DFT results

The V_Se[0] defect (site 2 of 2) in Pb6S2Se3Te in P-3m1 (36 atoms per supercell) was studied in HSE06, where its average nearest-neighbor outward relaxation at the defect site equals -0.080 Å and its maximum host-atom displacement Δr_max equals 0.083 Å.

Within PBEsol, a CoNi2(0001) slab in P-3m1 (slab thickness = 18.0 Å) is found to have an average DOS within approximately ±0.2 eV of the Fermi level of 1.235 states/eV per atom, a spin polarization near the Fermi level of -73.96 % and a largest local magnetic moment (spin contribution) of 1.756 μ_B.